| Crystal | Space group | System | Method | Result |
|---|---|---|---|---|
| trigonal Se | P3₂21, no. 154 | biaxial ε_∥ = +1%, (0001) plane | PBE+D3(BJ) | energy difference ΔE with respect to the unstrained lattice 0.346 meV/atom; avg. in-plane stress (+ = tension) 0.289 GPa |
| TiSn₃S₄Se₄ | Cm, no. 8 | +1.5% uniaxial deformation along [100] | r2SCAN | energy difference ΔE with respect to the unstrained lattice 1.122 meV/atom; uniaxial normal stress (compression negative) 1.015 GPa |
| γ-Ge₃N₄ | Fd-3m, no. 227 | biaxial ε_∥ = -1%, (111) plane | PET-OMat-S (machine-learned potential) | energy difference ΔE with respect to the unstrained lattice 3.595 meV/atom; avg. in-plane stress (+ = tension) -5.721 GPa |
| Al3AsSb2 | Imm2 | -1% biaxial strain in the (001) plane | PBE | energy difference ΔE with respect to the unstrained lattice 1.567 meV/atom; avg. in-plane stress (+ = tension) -0.888 GPa |
| ordered Ba₀.₅Ca₀.₅TiO₃ | Fm-3m, no. 225 | biaxial ε_∥ = +3%, (110) plane | PET-OMAD-S (machine-learned potential) | energy difference ΔE with respect to the unstrained lattice 22.67 meV/atom; avg. in-plane stress (+ = tension) 9.659 GPa |
| β-NaS | - | biaxial ε_∥ = -3%, (11-20) plane | PET-MAD-S 1.6 (machine-learned potential) | energy difference ΔE with respect to the unstrained lattice 7.041 meV/atom; avg. in-plane stress (+ = tension) -1.811 GPa |
| ordered Zr₀.₅Hf₀.₅O₂ | I-4m2, no. 119 | biaxial ε_∥ = +1.5%, (001) plane | PET-MAD-S 1.6 (machine-learned potential) | energy difference ΔE with respect to the unstrained lattice 5.334 meV/atom; avg. in-plane stress (+ = tension) 4.019 GPa |
| In2PbP2 | Cmcm | -0.8% uniaxial strain along [100] | PET-OMat-S (machine-learned potential) | energy difference ΔE with respect to the unstrained lattice 0.456 meV/atom; uniaxial normal stress (compression negative) -0.696 GPa |
| HfZrCSe | R3m, no. 160 | biaxial ε_∥ = -2.4%, (0001) plane | WC | energy difference ΔE with respect to the unstrained lattice 19.29 meV/atom; avg. in-plane stress (+ = tension) -8.013 GPa |
| ordered InP₀.₂As₀.₈ | I-4m2, no. 119 | biaxial ε_∥ = +4.5%, (001) plane | r2SCAN+D3(BJ) | energy difference ΔE with respect to the unstrained lattice 25.43 meV/atom; avg. in-plane stress (+ = tension) 3.170 GPa |
| high tridymite (SiO₂) | - | uniaxial strain ∥ [1-100]: -3%, transverse dimensions constant | LDA | energy difference ΔE with respect to the unstrained lattice 10.88 meV/atom; uniaxial normal stress (compression negative) -6.943 GPa |
| CoPd2Ni | P4/mmm | +1.5% biaxial strain in the (110) plane | EAM (force field) | energy difference ΔE with respect to the unstrained lattice 4.725 meV/atom; avg. in-plane stress (+ = tension) 3.814 GPa |
| ordered Si₂.₅Ge₀.₅N₄ | Pm, no. 6 | uniaxial strain ∥ [100]: +3%, transverse dimensions constant | GFN1-xTB (tight binding) | energy difference ΔE with respect to the unstrained lattice 9.085 meV/atom; uniaxial normal stress (compression negative) 8.290 GPa |
| Sn2GeSi5 | Cm | +1.6% uniaxial strain along [001] | PBEsol | energy difference ΔE with respect to the unstrained lattice 1.607 meV/atom; uniaxial normal stress (compression negative) 1.431 GPa |
| WMoS4 | - | sheet, +1.5% uniaxial strain in its plane, at right angles to a shortest lattice vector | GFN1-xTB (tight binding) | energy difference ΔE with respect to the unstrained lattice 1.934 meV/atom; uniaxial stress (tension positive) 1.339 N/m |
| CdTiPAs | R3m | +2% biaxial strain in the (0001) plane, other dimensions held | PBEsol | energy difference ΔE with respect to the unstrained lattice 8.378 meV/atom; avg. in-plane stress (+ = tension) 3.011 GPa |
| alpha-Ti | P6₃/mmc, no. 194 | biaxial ε_∥ = +1%, (0001) plane | MEAM (force field) | energy difference ΔE with respect to the unstrained lattice 2.021 meV/atom; avg. in-plane stress (+ = tension) 1.801 GPa |
| ordered Ge₀.₇₅Si₀.₂₅ | P6₃mc, no. 186 | strained +4.5% in shear between [0001] and [1-100] | Tersoff (force field) | energy difference ΔE with respect to the unstrained lattice 7.205 meV/atom; τ 2.321 GPa |
| KSrZrNbO₆ | P4/nmm, no. 129 | biaxial ε_∥ = +1.5%, (001) plane | PBEsol | energy difference ΔE with respect to the unstrained lattice 7.136 meV/atom; avg. in-plane stress (+ = tension) 5.710 GPa |
| BiSbSe₂Te | R3m, no. 160 | biaxial ε_∥ = +1.5%, (0001) plane | PET-OMat-S+D3(BJ) (machine-learned potential) | energy difference ΔE with respect to the unstrained lattice 2.411 meV/atom; avg. in-plane stress (+ = tension) 0.872 GPa |
| TiVO₄ | P2₁/c, no. 14 | (001) in-plane biaxial strain of -1.5%, no out-of-plane cell relaxation | PET-OMat-S (machine-learned potential) | energy difference ΔE with respect to the unstrained lattice 7.467 meV/atom; avg. in-plane stress (+ = tension) -7.833 GPa |
| PtPdSe₄ | P2₁/c, no. 14 | +1.6% uniaxial deformation along [001] | PBEsol | energy difference ΔE with respect to the unstrained lattice 2.975 meV/atom; uniaxial normal stress (compression negative) 2.141 GPa |
| FePtNi₆ | P4/mmm, no. 123 | biaxial ε_∥ = +0.5%, (110) plane | SevenNet-l3i5 (machine-learned potential) | energy difference ΔE with respect to the unstrained lattice 0.646 meV/atom; avg. in-plane stress (+ = tension) 1.806 GPa |
| Ga₂AlN₃ | R3, no. 146 | biaxial ε_∥ = -1.2%, (0001) plane | PET-OMat-S (machine-learned potential) | energy difference ΔE with respect to the unstrained lattice 4.306 meV/atom; avg. in-plane stress (+ = tension) -5.227 GPa |
| YAgTe₂ | P-42₁m, no. 113 | uniaxial strain ∥ [110]: +2%, transverse dimensions constant | PBEsol | energy difference ΔE with respect to the unstrained lattice 2.912 meV/atom; uniaxial normal stress (compression negative) 1.650 GPa |
| ordered In₀.₂₅Ga₀.₇₅Se₀.₇₅S₀.₂₅ | P3m1, no. 156 | strained +4.5% in shear between [11-20] and [0001] | PET-OMat-S+D3(BJ) (machine-learned potential) | energy difference ΔE with respect to the unstrained lattice 1.403 meV/atom; τ 0.375 GPa |
| ScMoGa₂ | Pmm2, no. 25 | biaxial ε_∥ = +2%, (001) plane | PET-OMat-S (machine-learned potential) | energy difference ΔE with respect to the unstrained lattice 8.980 meV/atom; avg. in-plane stress (+ = tension) 4.014 GPa |
| ZnGeSi₂N₄ | I-4, no. 82 | -1% uniaxial deformation along [001] | PBEsol | energy difference ΔE with respect to the unstrained lattice 0.377 meV/atom; uniaxial normal stress (compression negative) -0.937 GPa |
| Mo2S3Te | P3m1 | -1.5% uniaxial strain along [0001] | LDA | energy difference ΔE with respect to the unstrained lattice 0.939 meV/atom; uniaxial normal stress (compression negative) -1.018 GPa |
| ordered TaW₁.₅Mo₀.₅N₃ | P3m1, no. 156 | biaxial ε_∥ = +3%, (11-20) plane | PET-OMat-S (machine-learned potential) | energy difference ΔE with respect to the unstrained lattice 23.59 meV/atom; avg. in-plane stress (+ = tension) 11.05 GPa |
| GeSi5 | I-4m2 | -1.5% biaxial strain in the (110) plane | PBEsol | energy difference ΔE with respect to the unstrained lattice 4.844 meV/atom; avg. in-plane stress (+ = tension) -2.550 GPa |
| Hf₂Ti₅IrSi₈ | Pm, no. 6 | biaxial ε_∥ = +3.6%, (010) plane | PET-OMat-S (machine-learned potential) | energy difference ΔE with respect to the unstrained lattice 27.27 meV/atom; avg. in-plane stress (+ = tension) 7.345 GPa |